crystal & system & functional & remark & transition-state energy referenced to the vapour-phase reactant [eV] \\
\hline
HCOOH* → HCOO* + H* on Mo(110) already carrying 8.9 × 10¹⁴ Cl adatoms/cm² & 1.12 nm² of surface per periodic cell & optB88-vdW//rev-vdW-DF2 & the same calculation in rev-vdW-DF2 missed its lab check on clean surfaces' barriers; the layer rearranges into a higher form than its reference, and a lower one may exist; any barrier to entering the layer is left out & 0.27 \\
reaction Ru(EtCp)(dmpd)* → Ru(dmpd)* + (EtCp)* on Ru(0001) precovered with 0.6 dmpd per nm² & 1.59 nm² cell, dmpd: 2,4-dimethylpentadienyl & r2SCAN+rVV10//rev-vdW-DF2 & the same calculation in rev-vdW-DF2 missed its lab check on clean surfaces' barriers; any barrier to entering the layer is left out; DFT didn't follow the whole path; the saddle is mainly another motion than the bond's breaking & -0.30 \\